{"formula": "gaseous GeH3(CF3)", "case": "name: (trifluoromethyl)germane", "xc": "B2GP-PLYP-D3(BJ)//ωB97X-D3(BJ)", "remark": "not checked against measurements; the ion is at best metastable", "adiabatic electron affinity [eV]": -0.42, "anion vertical detachment energy [eV]": 1.54}
{"formula": "MoOCl4* on Si-terminated t-MoSi2(112)", "xc": "r2SCAN+rVV10//rev-vdW-DF2", "remark": "the same calculation in rev-vdW-DF2 missed its lab check on binding energies; the surface itself rearranges", "harmonic free energy of adsorption at 10 Pa (200 °C) [eV]": -1.93, "harmonic free energy of adsorption at 10 Pa (300 °C) [eV]": -1.66, "harmonic free energy of adsorption at 10 Pa (400 °C) [eV]": -1.40}
{"formula": "dissociation of adsorbed HCHO into HCO* and H* on Si-terminated t-WSi2(112) (tetragonal)", "xc": "optB88-vdW//rev-vdW-DF2", "remark": "not checked against measurements", "reaction energy (each species adsorbed separately) [eV]": 0.17}
{"formula": "1,2,4-triazole adsorbed on amorphous SiO2 with 4.1 F per nm²", "case": "molecularly adsorbed at 0.69 per nm²", "xc": "r2SCAN+rVV10", "remark": "not checked against measurements; one small patch, and a learned potential made the glass; the surface is metastable, as it has a lower form", "adsorption energy (negative if bound) [eV]": -0.64}
{"formula": "ilmenite-type PrScO3", "case": "stress-free, space group R-3", "xc": "r2SCAN+rVV10", "remark": "not checked against measurements; the ilmenite-type cell's phonons weren't tested", "shortest lattice constant [Å]": 5.661, "middle lattice constant [Å]": 5.661, "longest lattice constant [Å]": 15.154, "volume per formula unit [Å³]": 70.10, "largest displacement from an ideal site [Å]": 0.11}
{"formula": "bare (110) face of tungsten", "case": "isopropoxodimethylaluminium adsorbed on a full inhibitor layer of acetylacetone (enol) (bound by Hacac → C5H7O2* + ½ H2; 2.7 per nm²), less one molecule per cell,, 1.48 nm² supercell", "xc": "transition-state theory on r2SCAN+rVV10", "remark": "not checked against measurements; with estimated vibrations", "Arrhenius activation energy of molecular desorption (250 °C) [eV]": 2.55, "log10 of the prefactor of molecular desorption in s⁻¹ (250 °C)": 19.9, "log10 of the rate constant of molecular desorption in s⁻¹ (150 °C)": -10.5, "log10 of the rate constant of molecular desorption in s⁻¹ (250 °C)": -4.6, "log10 of the rate constant of molecular desorption in s⁻¹ (350 °C)": -0.7}
{"formula": "the gas-phase reaction Lu(OEt)3 → Lu(OH)(OEt)2 + C2H4", "xc": "CCSD(T)//PBE0-D3(BJ)", "remark": "not checked against measurements", "activation enthalpy at 298 K (one step) [kJ/mol]": 278.5}
{"formula": "gaseous Htriaz", "case": "name: 1,3-diisopropyltriazene", "xc": "B2GP-PLYP-D3(BJ)//ωB97X-D3(BJ)", "remark": "not checked against measurements; the ion is at best metastable", "adiabatic ionization energy (the cation is rearranged) [eV]": 7.42}
{"formula": "elementary step cyclo[C(CH(CH2)(CH3))CHCC(CH3)(O)CHCH]* -> cyclo[C(CH(CH2)2)CHCC(CH3)(O)CHCH]* + H* on the Ru(10-15) surface", "xc": "rev-vdW-DF2", "remark": "not checked against measurements", "reaction energy (each species adsorbed separately) [eV]": 0.02}
{"formula": "bare (111) face of platinum", "case": "reaction Hf(NMe2)4 → C8H23HfN4* + H* (by C-H scission; Hf(NMe2)4 = tetrakis(dimethylamido)hafnium) at a full inhibitor layer of (dimethylamino)trimethylsilane (bound by SiMe3(NMe2) → SiC5H14N* + ½ H2; 1.8 per nm²), 1.67 nm² supercell", "xc": "optB88-vdW//r2SCAN+rVV10", "remark": "not checked against measurements; from a constrained structure, not a true saddle", "transition-state energy (relative to the separated reactants) [eV]": -0.10, "activation barrier (from the adsorbed state) [eV]": 0.85, "shift of the transition-state energy by the inhibitor (inhibited less uninhibited surface, each at its best site) [eV]": 2.81}
{"formula": "Nb5GaSn2", "sg": "I4/mcm, no. 140", "case": "cell and coordinates from the r²SCAN meta-GGA", "xc": "HSE06 + Boltzmann transport with a constant mean free path", "remark": "the same calculation in r2SCAN missed its lab check", "ordinary weak-field Hall coefficient at 295 K (negative if electron-like) (field along a) [×10⁻¹⁰ m³/C]": 1.13, "ordinary weak-field Hall coefficient at 295 K (negative if electron-like) (field along c) [×10⁻¹⁰ m³/C]": -7.03, "ordinary weak-field Hall coefficient at 295 K (negative if electron-like) (averaged over directions) [×10⁻¹⁰ m³/C]": -1.59}
{"formula": "Pt(CH3)2(a) + H(a) → Pt(CH3)(a) + CH4(a) step at the silicon-terminated (011) plane of PtSi (indexed with b < a < c)", "xc": "harmonic transition-state theory on r2SCAN+rVV10//rev-vdW-DF2", "remark": "the same calculation in rev-vdW-DF2 missed its lab check on barriers; a much lower path may exist", "log10 of the backward rate constant in s⁻¹ (300 °C, per site at unit coverages)": 2.3}
{"formula": "amorphous Ga2O3", "case": "Ga atom (with a share of the trapped electrons; neighbours O at 1.89, 1.98, 2.03 and 2.04 Å; nearest metal Ga at 2.45 Å; 1.5 Å from the defect) at an O vacancy (charge 0; the missing O was bonded to 3 Ga; nearest metals Ga at 1.4 Å, Ga at 1.5 Å, Ga at 2.3 Å, Ga at 3.2 Å and Ga at 3.6 Å)", "xc": "HSE06 on r2SCAN geometries", "remark": "such values missed their lab check; a learned potential made the glass", "quadrupole coupling C_Q of ⁷¹Ga [MHz]": -24.4, "field-gradient asymmetry η": 0.77}
{"formula": "gas-phase dissociation AlMe(NH2)⁺ → Al(NH2) + CH3⁺", "xc": "ωB97M-V//ωB97X-D3(BJ)", "remark": "not checked against measurements", "dissociation energy at 0 K [eV]": 5.03}
{"formula": "reaction EtCpH* → (EtCp)* + H* on Al/Ir-terminated IrAl(110)", "case": "EtCpH: 1-ethylcyclopentadiene", "xc": "rev-vdW-DF2", "C-H distance in the transition state (breaking bond) [Å]": 1.58, "magnitude of the transition state's imaginary frequency (rigid slab) [cm-1]": 1285, "net Bader charge on the adsorbate in the transition state [e]": -0.67, "zero-point correction to the forward barrier [eV]": -0.18}
{"formula": "a free-standing (010) film of 8 cation layers cut from polar orthorhombic (Pca21) ZrO2", "case": "polar axis c, bare", "xc": "r2SCAN+rVV10", "remark": "not checked against measurements", "surface energy (mean of both faces) [J/m2]": 2.09, "energy relative to the bulk monoclinic (P21/c) phase [meV per cation]": 472.6, "energy of the crystal that it was cut from relative to the bulk monoclinic (P21/c) phase [meV per cation]": 34.8, "magnitude of the difference between its faces' vacuum levels [eV]": 0.00}
{"formula": "aluminium nitride", "sg": "P63mc, no. 186", "case": "substitutional Se solute on the N site at the (0001) deformation fault (I2), in the q = +1 charge state", "xc": "DFT (r2SCAN)", "Bader charge of Se (on the site nearest the fault plane) [e]": -1.68, "distance from Se to its nearest atom (on the site nearest the fault plane) [Å]": 2.276, "Bader charge of Se (far from the fault) [e]": -1.69, "distance from Se to its nearest atom (far from the fault) [Å]": 2.276}
{"formula": "bare (110) face of molybdenum", "case": "reaction MoO2Cl2 → MoO2Cl* + Cl* at a full inhibitor layer of ethanol (bound by EtOH → C2H5O* + ½ H2; 5.9 per nm²), less one molecule per cell,, 1.54 nm² supercell", "xc": "r2SCAN+rVV10", "remark": "an unconfirmed saddle; the reference layer relaxed to a lower form", "Bader charge of the reacting Cl atom at the transition state [e]": -0.64}
{"formula": "zinc(II) selenide", "case": "Be_Zn, neutral defects at 1e20 cm⁻³", "xc": "PBEsol (partly with r2SCAN force constants) + T-matrix and Boltzmann transport", "remark": "the same calculation in r2SCAN missed its lab check; a lower structure may have been missed; this charge state may not be the stable one", "mean phonon-defect scattering rate from the force-constant change alone (0.5 THz) [ns⁻¹]": 0.012, "mean phonon-defect scattering rate from the force-constant change alone (1 THz) [ns⁻¹]": 0.31, "mean phonon-defect scattering rate from the force-constant change alone (1.5 THz) [ns⁻¹]": 3.4, "mean phonon-defect scattering rate from the force-constant change alone (2 THz) [ns⁻¹]": 20, "mean phonon-defect scattering rate from the force-constant change alone (3 THz) [ns⁻¹]": 31}
{"formula": "amorphous InGaZnO_x (In/Ga/Zn molar ratio 4/1/1)", "case": "O atom (bonded to 2 In, 1 Ga and 1 Zn; 3.74 Å from the defect) at interstitial H (charge -1; as H on metal; nearest metals In at 1.9 Å, Zn at 2.0 Å, In at 2.0 Å, Ga at 3.2 Å and In at 3.5 Å)", "xc": "HSE06 on r2SCAN geometries", "remark": "such values missed their lab check; a learned potential made the glass; usually not the lowest form at this charge", "quadrupole coupling C_Q of ¹⁷O [MHz]": 2.64}
{"formula": "TaCl5⁻ + C2H4 channel of dissociative attachment to TaCl5(C2H4) in the gas phase", "xc": "ωB97M-V//ωB97X-D3(BJ)", "remark": "not checked against measurements", "thermochemical threshold energy at 0 K [eV]": -2.42}
{"formula": "regular Al-Sn bond near the interface of amorphous Al2O3 on SnO(001)", "case": "0.7 Å into the SnO from interface 1, total charge 0, reaction: Al-Sn + H2 → Al-H + H-Sn", "xc": "HSE06+D3(BJ)", "remark": "one path at one site in one model; the reactants have a lower arrangement; not checked against measurements", "energy of the initial state relative to the neutral site alone and H2 in the gas [eV]": -0.09}
{"formula": "zinc-blende SiGe", "case": "Se_Si, atomically ordered alloy, global-minimum geometry for each charge state q", "xc": "DFT (r2SCAN)", "remark": "not checked against measurements", "isotropic principal value of the elastic dipole (positive if it expands the crystal) (charge +2, Fermi level at the valence band top) [eV]": 5.3}
{"formula": "gas-phase dissociation SiH3(OiPr)⁺ → SiH2(OiPr)⁺ + H", "xc": "ωB97M-V//ωB97X-D3(BJ)", "remark": "not checked against measurements", "dissociation energy at 0 K [eV]": 0.93}